Simulation summary

Task: estimate the HSE06 ΔSCF on r²SCAN geometries result for a sulfur–molybdenum divacancy in molybdenite (molybdenum disulfide) (P6<sub>3</sub>/mmc) (2H polytype, at the measured lattice, charge 0, atom: S with 2 Mo at 2.28 Å, part of the defect) (remark: such values missed their lab check, which had only other elements).
Answer: core-level S 2p binding-energy shift (relative to the perfect crystal) 0.13 eV